Simulation summary

At the r²SCAN level, Hf8BN7 [Fm-3m, cubic] shows an average volume per atom of 11.9 A^3/atom.